Simulation summary

DD-PBE0 on HSE06 geometries gives Cd on In's site in bixbyite In2O3 (space group Ia-3) (charge +1, spin 1, on the In site with 6 O at a mean 2.19 Å, about C2 symmetry, nucleus: Cd with 6 O at 2.15 to 2.36 Å, part of the defect, 2.34 Å from the atom with the most spin) (remark: a lower, rearranged state exists; the isotropic part lacks core polarization) a ¹¹¹Cd isotropic hyperfine coupling constant of 387 MHz and an axial part (A∥ − a_iso)/2 of the cadmium-111 hyperfine interaction of 8.55 MHz.

DD-PBE0 on HSE06 geometries gives the complex formed by a zirconium-for-hafnium substitution and a zirconium-for-hafnium substitution (Zr_Hf–Zr_Hf) in baddeleyite-type HfO2 (charge -1, spin 1/2, about C1 symmetry, nucleus: Zr with 7 O at 2.09 to 2.30 Å, part of the defect and with the most spin) an atomic spin population (Voronoi partitioning) of 0.315 electrons.

r²SCAN predicts that the 11 non-hydroxyl O atoms (those within 4 Å of the defect) at interstitial H (charge +1; as a hydroxyl; nearest metals Zn at 2.5 Å, Zn at 2.6 Å, Zn at 2.6 Å, Zn at 2.7 Å and Zn at 2.9 Å) in a-In-Zn-O (cation ratio In:Zn = 1:2) (remark: not checked against measurements; a learned potential made the glass; without the cell's charged background, about 0.2 eV higher per unit of positive charge) has a mean O 1s binding energy shift in the initial-state approximation, relative to the same atoms without the defect of 0.05 eV.

r²SCAN predicts that a Ga atom (with a share of the trapped electrons; neighbours O at 1.88, 1.90 and 1.91 Å; nearest metal Ga at 2.55 Å; 1.47 Å from the defect) at an O vacancy (charge 0; the missing O was bonded to 2 Ga and 1 Zn; nearest metals Ga at 1.5 Å, Ga at 1.5 Å, Zn at 2.1 Å, Zn at 3.0 Å and Zn at 3.4 Å) in a-Ga-Zn-O (cation ratio Ga:Zn = 1:5) (remark: not checked against measurements; a learned potential made the glass; with the core hole its sign may differ) has a Ga 1s binding energy shift without final-state effects, relative to the Ga average in the defect-free film of 0.45 eV and a Ga 1s BE shift (initial state only, same atom, defective minus pristine) of 0.28 eV.

binary-encounter-Bethe (BEB) theory on G0W0 levels//ωB97X-D3(BJ) gives gaseous nBuSH (name: 1-butanethiol) (remark: not checked against measurements) an electron impact energy at maximum σ_ion of 69 eV.

HSE gives a zirconium-for-magnesium substitution (Zr_Mg) in rock-salt MgO (charge 0, spin 1, about D4h symmetry, nucleus: Zr with 6 O at 2.21 to 2.28 Å, part of the defect and with the most spin) (remark: hardly checked against measurements for such a metal; much of the isotropic part may be the PAW potential's error; the isotropic part is numerically unsure by about 3 MHz; the orbital term is left out, and may be large; the isotropic part lacks core polarization) an isotropic component of the ⁹¹Zr hyperfine tensor of 119 MHz.

rev-vdW-DF2 gives an ordered monolayer of the alcohol C18H38O (R-OH → RO* + H*, R = octadecyl, H* on a surface anion) on ZrO2(001) (monoclinic, clean surface) (remark: not checked against measurements; the surface may rebuild to a lower form; a small difference, which magnifies errors) a differential reaction energy per molecule from 2.48 to 3.73 molecules/nm² (negative = favorable) of -3.4 eV.

HSE06 on r2SCAN+rVV10 geometries predicts that wurtzite GaN alloyed with Mg and Sn at 4.17% and 4.17% of the cation sites, respectively (stress-free, one quasi-random Ga44Mg2Sn2N48 cell, uniform polarization reversal through the layered hexagonal structure) has a theoretical energy band gap (at the transition state) of 2.5 eV.

ωB97M-V//ωB97X-D3(BJ) predicts that the pre-reactive complex for the protonolysis reaction Pt(CH3)(OH)(CO)2 + H2O → Pt(OH)2(CO)2 + CH4 in the gas phase (singlet) (remark: not checked against measurements) has an enthalpy at 298 K with respect to the infinitely separated reactants of -33.8 kJ/mol.

HSE predicts that Al on Ge's site next to Y on Ge's site in α-quartz GeO2 (space group P3121) (in its lowest form at each charge) (remark: the pair may not be bound; not checked against measurements) has a lowest diagonal component of the elastic dipole tensor in its principal axes, for charge state -2 and a Fermi level at the valence band edge (positive if it swells the crystal) of 2.9 eV, a middle principal elastic dipole moment at charge -2, Fermi level at VBM (sign convention: positive expands the crystal) of 4.0 eV and a highest elastic dipole principal value for the defect with charge -2, Fermi level at the top of the valence band (expansion positive) of 9.1 eV.

HSE gives the complex formed by a gallium-for-aluminum substitution and a carbon-for-oxygen substitution (Ga_Al–C_O) in α-Al2O3 (space group R-3c) (charge 0, spin 1, about C1 symmetry, nucleus: O with 4 Al at 1.86 to 1.99 Å, 2.73 Å from the atom with the most spin, mean of 2 alike) an isotropic ¹⁷O hyperfine constant A_iso of -12.1 MHz, an anisotropic part b of the ¹⁷O hyperfine interaction (A∥ = a_iso + 2b) of -3.39 MHz, an oxygen-17 quadrupole coupling constant (QCC) of 2.26 MHz, a nuclear quadrupole coupling asymmetry η of 0.47, an atomic spin population (Voronoi partitioning) of 0.042 electrons and a local s-channel spin population (PAW-sphere projection) of 0.003 electrons.

r2SCAN ΔSCF on r2SCAN+rVV10 geometries predicts that a C atom (in C2H5Cl3W; bonded to 3 H and C) of the adsorbed product of the step O-WCl4* + BEt3 → O-WEtCl3* + BEt2Cl (earlier: WCl5 binds at O-H and loses Cl as HCl) on α-cristobalite SiO2(101) slab with single (Q3) silanols at a coverage of 4.9 nm⁻² (coverage 0.61 per nm²) (remark: its lab check passed, but had no case like this; the product may have lower forms) has a C 1s binding energy (referenced to the vacuum level of the adsorbate-free surface, calibrated to one measured line) of 290.26 eV.

r2SCAN+rVV10//rev-vdW-DF2 predicts that the reaction SiH3CH3* → CH3* + SiH3* on Si-terminated MnP-type RhSi(011) (axes b < a < c) precovered with 4.4 CH2CHCH2 per nm² (1.58 nm² cell) (remark: the same calculation in rev-vdW-DF2 missed its lab check on clean surfaces' barriers; the layer rearranges into a higher form than its reference, and a lower one may exist; the barrier may be too high, as the path starts above the reactants' lowest state) has an activation barrier for the back reaction starting from separately adsorbed products of 4.64 eV.

HISS predicts that a V_O–H complex near the m-HfO2(001)/a-SiO2 interface (2.0 Å into the amorphous SiO2 from interface 1) (remark: one site in one model; a metastable level in HSE06; the passivant doesn't stay bonded at the defect; includes a wider rearrangement of the stack; the same calculation in HSE06 missed its lab check) has an Et − EV (+3/+2, m-HfO2) of 5.63 eV and an Et − EV (+2/+1, m-HfO2) of 1.10 eV.

HSE gives interstitial Mn in zinc-blende SiGe (space group F-43m) (an ordered alloy, charge +2, spin 5/2, about Td symmetry, nucleus: Si with 4 Ge at 2.40 Å, 4.63 Å from the atom with the most spin, mean of 12 alike) (remark: the isotropic part lacks core polarization) an isotropic ²⁹Si hyperfine parameter A_iso of -1.14 MHz and an A_dip(²⁹Si) (A∥ = A_iso + 2A_dip) of -0.24 MHz.

r²SCAN gives a Ga atom (bonded to 5 O; 3.22 Å from the defect) at interstitial H (charge -1; as a hydroxyl; nearest metals Ga at 2.5 Å, Ga at 2.5 Å, Ga at 2.7 Å, Ga at 2.9 Å and Zn at 2.9 Å) in amorphous indium gallium zinc oxide with an atomic ratio of In:Ga:Zn = 1:4:1 (remark: such values missed their lab check; a learned potential made the glass; metals trap two of the electrons, and in HSE06 such forms are almost never as stable as charge +1; includes a lasting rearrangement of the glass) a ⁷¹Ga quadrupole coupling constant (C_Q) of 10.7 MHz and an asymmetry parameter of the nuclear quadrupole interaction of 0.55.

r2SCAN+rVV10 predicts that the reaction As-Se + HCl → As-Cl + H-Se of one molecule with one As-Se bond in amorphous-phase As2Se3 (at one 2.4 Å bond picked as typical, with the attacked As bonded to 3 Se, and the leaving Se to 1 Se and 1 As at an angle of 97° to the bond, in the product) (remark: a learned potential made the glass) has a net Bader charge of the arsenic atom under attack of 0.76 e, a q_Bader(leaving Se) of 0.02 e, a net atomic charge of the molecule's Cl from Bader analysis of -0.49 e and a Bader effective charge of the H atom that undergoes transfer of -0.02 e.

LC-ωPBE-D3(BJ)/SMD//B3LYP-D4 gives the aqueous cleavage of the Si-O bond of Si(OSiH3)2(OH)-OSiH3 (a cluster model of SiO2) by NH2O⁻ (3 further explicit waters, etchant at 1 mol/L, associative path) (remark: this method missed its lab check) a G(INT2, adduct) − G(separated reactants) at 25 °C of 22.2 kJ/mol.

LAK on r2SCAN geometries gives an O atom (bonded to 3 In and 1 Zn; 3.94 Å from the defect) at interstitial H (charge -1; as a hydroxyl; nearest metals In at 2.5 Å, In at 2.5 Å, In at 2.7 Å, Zn at 2.8 Å and In at 2.9 Å) in a-In-Zn-O (cation ratio In:Zn = 1:1) (remark: such values missed their lab check; a learned potential made the glass; it may ionize in a larger cell; metals trap two of the electrons, and in HSE06 such forms are almost never as stable as charge +1) a C_Q(¹⁷O) of -1.97 MHz.

RPBE gives BAs (space group F-43m) (in biaxial tension in (100), equal strains in the plane, free along its normal) (remark: not checked against measurements) an ideal biaxial tensile strength σid (first peak in true stress) of 26.6 GPa and a biaxial ε_eng at σ_peak of 24 %.

r²SCAN predicts that an O atom (bonded to 2 In and 1 Ga; 2.86 Å from the defect) at interstitial H (charge +1; as a hydroxyl; nearest metals In at 2.4 Å, In at 2.6 Å, In at 2.7 Å, Ga at 2.8 Å and Ga at 2.8 Å) in amorphous In-Ga-Zn oxide (In:Ga:Zn = 4:1:1) (remark: not checked against measurements; a learned potential made the glass; includes a lasting rearrangement of the glass; without the cell's charged background, about 0.2 eV higher per unit of positive charge; with the core hole its sign may differ) has an O 1s binding energy shift without final-state effects, relative to the O average in the defect-free film of -0.07 eV and an O 1s BE shift (initial state only, same atom, defective minus pristine) of 0.12 eV.

r²SCAN gives VN (vanadium nitride) (space group Fm-3m) (in tension along [110], other stresses relaxed) (remark: in r2SCAN the structure is unstable, or nearly so, even before it's strained) a separation of the vanadium–nitrogen neighbours most extended by the load at 27.5% applied tensile strain of 2.284 Å, a separation of the vanadium–nitrogen neighbours most extended by the load at 30% applied tensile strain of 2.314 Å, a separation of the vanadium–nitrogen neighbours most extended by the load at 32.5% applied tensile strain of 2.345 Å, a separation of the vanadium–nitrogen neighbours most extended by the load at 35% applied tensile strain of 2.376 Å, a separation of the vanadium–nitrogen neighbours most extended by the load at 37.5% applied tensile strain of 2.407 Å and a separation of the vanadium–nitrogen neighbours most extended by the load at 40% applied tensile strain of 2.439 Å.

r²SCAN gives an In atom (bonded to 5 O; to 6 O without the defect; 2.23 Å from the defect) at an O vacancy (charge +2; the missing O was bonded to 4 In; nearest metals In at 2.2 Å, In at 2.2 Å, In at 2.4 Å, In at 2.4 Å and In at 3.0 Å) in a-In-Zn-O (cation ratio In:Zn = 5:1) (remark: such values missed their lab check, which had only other elements; a learned potential made the glass) a nuclear quadrupole interaction constant C_Q(¹¹⁵In) of -262 MHz and an asymmetry parameter of the nuclear quadrupole interaction of 0.10.

LC-ωPBE-D3(BJ)/SMD//B3LYP-D4 predicts that the aqueous HF etching step breaking the Si-O bond of Si(C2H5)(CH3)2-OSiH3 (silylated oxide or low-k film cluster model) (3 further explicit waters, etchant at 1 mol/L, direct path with no adduct) (remark: this method missed its lab check; the change with temperature is unreliable) has a base-10 logarithm of the per-bond Eyring rate in s⁻¹ at 80 °C and an etchant concentration of 1 mol L⁻¹ of -4.9.

HSE06 ΔSCF on r2SCAN+rVV10 geometries gives a surface Ti atom (bonded to 5 O, and to I of the adsorbate; 0.6 Å below the adsorbate-free surface's top heavy atom) beside reacted SiH2I2 (split into H2ISi (on O and Ti) and I (on Ti)) on TiO2(101) (anatase, clean surface) (coverage 0.86 per nm²) (remark: its lab check passed, but had no case like this; its calibration, in a metal, may not carry over; other products may be lower; less sure for a transition metal in a compound) a Ti 2p3/2 binding energy (referenced to the vacuum level of the adsorbate-free surface, calibrated to one measured line) of 463.42 eV.

r2SCAN+rVV10 on rev-vdW-DF2 geometries gives an ordered monolayer of the alkene C13H27N (Si-H* + R-CH=CH2 → Si-CH2CH2R*, R = 11-aminoundecyl) on Si(111), with one H on each top Si atom (remark: not checked against measurements; a small difference, which magnifies errors) a differential reaction energy per molecule from 3.13 to 3.91 molecules/nm² (negative = favorable) of -3.1 eV and a differential reaction energy per molecule from 3.91 to 5.21 molecules/nm² (negative = favorable) of -0.3 eV.

r2SCAN with semicore states gives an O atom (bonded to 2 In and 1 Ga at 1.84 to 2.24 Å) in a-In-Ga-O (cation ratio In:Ga = 1:1) (defect-free, quenched sample 8) (remark: such values missed their lab check; a learned potential made the glass; the sign means little, as η is near 1) a C_Q(¹⁷O) of 4.64 MHz.

a mean-field microkinetic model on r2SCAN+rVV10//rev-vdW-DF2 (worse than guessing on published processes) gives thermal (plasma-free) ALD of Ru on Ru(10-11), Ru(chd)(CO)3 + H2O chemistry (doses: 10 Pa for 2 s then 100 Pa for 10 s, with 5 s purges, chd: 1,3-cyclohexadiene) (remark: this model missed its lab check; the precursor already loosens a ligand as it lands; the model has no sink for the precursor's carbon, so any that stays limits growth; unlimited, CVD-like growth from an endless supply of gas, with solid C favoured) a net Ru GPC at 200 °C of 300 atoms/nm², a net Ru GPC at 300 °C of 32000 atoms/nm² and a net Ru GPC at 400 °C of 120000 atoms/nm².

r2SCAN on HSE06 geometries predicts that the complex formed by a hydrogen interstitial defect and a carbon-on-silicon antisite defect (H_i–C_Si) in 3C-CSi (space group F-43m) (3C polytype, charge 0, spin 1/2, about C3v symmetry, nucleus: C with 1 H at 1.09 Å and 3 Si at 1.85 Å, 2.74 Å from the atom with the most spin) has an atomic spin population (Voronoi partitioning) of 0.038 electrons.

r2SCAN+rVV10 gives ZnO (wurtzite), Mn content 25% of cation sites (stress-free, one quasi-random Zn36Mn12O48 cell) (remark: an electronic state is unsure) an average volume per cation of 24.12 Å3, a c/a axial ratio of 1.607, an average internal parameter u of 0.3803 and a total magnetization of the cell, spin only, initialized ferromagnetically of 60 μ_B.

r²SCAN predicts that interstitial Cl in V2AlC (space group P63/mmc) (most stable site, Cl next to 3 Al and 2 V, Cl taken from Cl2 gas) (remark: not checked against measurements) has a solution energy E_sol excluding zero-point energy of 3.23 eV and a heat of solution with zero-point correction of 3.27 eV.

transition-state theory on HSE06-D3(BJ)//r2SCAN+rVV10 gives the etch step (*N)Si(OH)3 + H2O(g) → *NH + Si(OH)4(g) (H2O breaking the last Si-N back bond, with a neighbouring group of the surface as the proton's relay; once the site has reacted with 2 H2O) on amorphous Si3N4 slab bearing 4.3 NH2 and 4.3 NH per square nanometer of surface (at the Si that starts bonded to O at 1.63, O at 1.64, O at 1.64 and N at 1.71 Å, whose 1.71 Å bond breaks, 1.16 nm² cell) (remark: r2SCAN+rVV10 missed its lab check on barriers; a lower path may exist; its edge-sharing tetrahedra may be unusually reactive; one patch of a glass that a learned potential made; one site of one small amorphous model; the surface is metastable, as it has a lower form) a decadic logarithm of the barrier-crossing frequency per vacant site in s⁻¹ from the gas at 1 Torr and 25 °C of -52.1, a decadic logarithm of the barrier-crossing frequency per vacant site in s⁻¹ from the gas at 1 Torr and 250 °C of -28.9, a decadic logarithm of the barrier-crossing frequency per vacant site in s⁻¹ from the gas at 1 Torr and 600 °C of -16.3, a log base 10 of the per-second reaction rate constant of the adsorbed species at 25 °C of -50.5, a log base 10 of the per-second reaction rate constant of the adsorbed species at 250 °C of -23.4 and a log base 10 of the per-second reaction rate constant of the adsorbed species at 600 °C of -8.9.